Bi4InS7 (Cm); r2SCAN+rVV10; shear modulus: 13 GPa; Young's modulus: 34 GPa
orthorhombic Sb2SrTe10 (C222_1, #20); r2SCAN meta-GGA; shear modulus: 9 GPa; Young's modulus: 23 GPa
defect chalcopyrite HgGa2Se4 (I-4); r2SCAN+rVV10; shear modulus: 22 GPa; Young's modulus: 55 GPa
cubic CGaTa4Zn (F-43m, #216); r2SCAN meta-GGA; shear modulus: 125 GPa; Young's modulus: 317 GPa